{"formula": "(101)-oriented alpha-cristobalite SiO2 with 4.9 Q3 Si-OH surface sites per nm²", "case": "band of the O-H stretch of hydrogen-bonded OH bonded to Si (one mode per cell) at the reacting site after the step O-Hf(OMe)3* → O-HfH(OMe)2* + H2C=O (earlier: Hf(OMe)4 monomer binds at O-H and loses OMe as MeOH), A_cell = 1.6 nm²", "xc": "rev-vdW-DF2", "remark": "the product may have lower forms", "mean length of the stretching bonds [Å]": 1.000}